DFT results

| formula | case | method | remark | result |
|---|---|---|---|---|
| one Xe atom + pristine monolayer graphene (free-standing) | at the penetration transition state | r2SCAN+rVV10 | bonds of the sheet break open; within the noise | imaginary vibrational frequency along the pathway with the membrane atoms frozen 35 1/cm |
| amorphous InGaZnO4 quenched at 270 K/ps | In atom (bonded to 6 O; 2.59 Å from the defect) at interstitial H (charge -1; as a hydroxyl; nearest metals In at 2.6 Å, In at 2.7 Å, Ga at 2.8 Å, In at 2.8 Å and In at 3.0 Å) | DFT-r2SCAN | such values missed their lab check, which had only other elements; a learned potential made the glass; metals trap two of the electrons, and in HSE06 such forms are almost never as stable as charge +1; includes a lasting rearrangement of the glass | ¹¹⁵In NMR quadrupolar coupling parameter C_Q -183 MHz; η (EFG) 0.17 |
| substrate-free ZrO2 film 4 cation layers thick, cut parallel to the (001) plane of the monoclinic P21/c crystal | 2 H2O adsorbed on each surface per 27 Å² cell | r2SCAN+rVV10 | the same calculation in HSE06 missed its lab check; sensitive to the arrangement of H; the k-mesh can miss a band edge | ionisation potential from the bulk valence band maximum averaged over the two faces 6.39 eV |
| the reaction C2H6* → 2 CH3* on Si-terminated tetragonal WSi2(112) | - | harmonic transition-state theory on r2SCAN+rVV10//rev-vdW-DF2 | the same calculation in rev-vdW-DF2 missed its lab check on barriers | base-10 logarithm of the forward reaction rate constant in s⁻¹ at 200 °C -7.9; base-10 logarithm of the forward reaction rate constant in s⁻¹ at 300 °C -4.3; base-10 logarithm of the forward reaction rate constant in s⁻¹ at 400 °C -1.7; log₁₀(k_−1/s⁻¹), reverse step, per site with θ = 1 for each reacting adsorbate, T = 300 °C -17.7; log10 of the reaction probability per gas-surface collision at 300 °C -16.3 |